Simulation summary

RPBE + Boltzmann transport with electron-phonon scattering gives SrMg (Pm-3m) (remark: the same calculation in r2SCAN missed its lab check on Hall coefficients for a constant mean free path) a weak-field ordinary Hall coefficient at 295 K of 2.25 ×10⁻¹⁰ m³/C and a phonon-limited μH(295 K) of 11 cm2/V·s.

r2SCAN with spin–orbit coupling + Boltzmann transport with a constant mean free path predicts that Zr3Pd4 (R-3) (r2SCAN structure) (remark: the same calculation in r2SCAN missed its lab check; a component's sign depends on the scattering that is assumed) has an ordinary Hall coefficient R0 at 295 K in a weak field parallel to a (negative for electron-like carriers) of 4.68 ×10⁻¹⁰ m³/C, a normal Hall coefficient at 295 K in a weak magnetic field parallel to c (negative for n-type conduction) of 3.15 ×10⁻¹⁰ m³/C and an ordinary Hall effect (OHE) coefficient averaged over orientations at 295 K (weak field, negative for electrons) of 4.17 ×10⁻¹⁰ m³/C.

r2SCAN + Boltzmann transport with a constant relaxation time predicts that HfCuSi (No. 62) (r2SCAN structure, axes b < a < c) (remark: this method missed its lab check on Hall coefficients for a constant mean free path) has an ordinary Hall coefficient R0 at 295 K in a weak field parallel to a (negative for electron-like carriers) of 3.49 ×10⁻¹⁰ m³/C, an ordinary low-field Hall coefficient RH for B ∥ b at 295 K (negative for electrons) of 3.66 ×10⁻¹⁰ m³/C, a normal Hall coefficient at 295 K in a weak magnetic field parallel to c (negative for n-type conduction) of 2.72 ×10⁻¹⁰ m³/C and an ordinary Hall effect (OHE) coefficient averaged over orientations at 295 K (weak field, negative for electrons) of 3.29 ×10⁻¹⁰ m³/C.

r2SCAN + Boltzmann transport with a constant mean free path predicts that BaPd (No. 63) (r2SCAN structure, axes a < c < b) (remark: this method missed its lab check; the mean Hall coefficient's sign depends on the scattering that is assumed; the bands' parts of the mean Hall coefficient nearly cancel, so unequal scattering could change even its sign; so anisotropic that a polycrystal's value can lie far from the mean) has an ordinary Hall coefficient R0 at 295 K in a weak field parallel to a (negative for electron-like carriers) of 18.0 ×10⁻¹⁰ m³/C, an ordinary low-field Hall coefficient RH for B ∥ b at 295 K (negative for electrons) of 83.9 ×10⁻¹⁰ m³/C, a normal Hall coefficient at 295 K in a weak magnetic field parallel to c (negative for n-type conduction) of -51.5 ×10⁻¹⁰ m³/C and an ordinary Hall effect (OHE) coefficient averaged over orientations at 295 K (weak field, negative for electrons) of 16.8 ×10⁻¹⁰ m³/C.

r2SCAN with spin–orbit coupling + Boltzmann transport with a constant relaxation time gives LuNiGa4 (No. 63) (r2SCAN structure, axes a < c < b) (remark: the same calculation in r2SCAN missed its lab check on Hall coefficients for a constant mean free path; so anisotropic that a polycrystal's value can lie far from the mean) an ordinary Hall coefficient R0 at 295 K in a weak field parallel to a (negative for electron-like carriers) of 1.32 ×10⁻¹⁰ m³/C, an ordinary low-field Hall coefficient RH for B ∥ b at 295 K (negative for electrons) of 1.96 ×10⁻¹⁰ m³/C, a normal Hall coefficient at 295 K in a weak magnetic field parallel to c (negative for n-type conduction) of 0.864 ×10⁻¹⁰ m³/C and an ordinary Hall effect (OHE) coefficient averaged over orientations at 295 K (weak field, negative for electrons) of 1.38 ×10⁻¹⁰ m³/C.

PBEsol + Boltzmann transport with a constant mean free path predicts that WNiP (P-62m) (r2SCAN structure) (remark: the same calculation in r2SCAN missed its lab check) has an ordinary Hall coefficient R0 at 295 K in a weak field parallel to a (negative for electron-like carriers) of -4.56 ×10⁻¹⁰ m³/C, a normal Hall coefficient at 295 K in a weak magnetic field parallel to c (negative for n-type conduction) of -5.18 ×10⁻¹⁰ m³/C and an ordinary Hall effect (OHE) coefficient averaged over orientations at 295 K (weak field, negative for electrons) of -4.77 ×10⁻¹⁰ m³/C.

r2SCAN + Boltzmann transport with a constant mean free path gives LiSr2Ge3 (No. 69) (r2SCAN structure, axes a < b < c) (remark: this method missed its lab check; the mean Hall coefficient's sign depends on the scattering that is assumed; the bands' parts of the mean Hall coefficient nearly cancel, so unequal scattering could change even its sign; so anisotropic that a polycrystal's value can lie far from the mean) an ordinary Hall coefficient R0 at 295 K in a weak field parallel to a (negative for electron-like carriers) of -19.5 ×10⁻¹⁰ m³/C, an ordinary low-field Hall coefficient RH for B ∥ b at 295 K (negative for electrons) of -35.5 ×10⁻¹⁰ m³/C, a normal Hall coefficient at 295 K in a weak magnetic field parallel to c (negative for n-type conduction) of 35.1 ×10⁻¹⁰ m³/C and an ordinary Hall effect (OHE) coefficient averaged over orientations at 295 K (weak field, negative for electrons) of -6.62 ×10⁻¹⁰ m³/C.

r2SCAN + Boltzmann transport with a constant relaxation time predicts that KBi2 (Fd-3m) (r2SCAN structure) (remark: this method missed its lab check on Hall coefficients for a constant mean free path; without dispersion, so weakly bound layers or chains may lie too far apart) has a weak-field ordinary Hall coefficient at 295 K of -0.836 ×10⁻¹⁰ m³/C.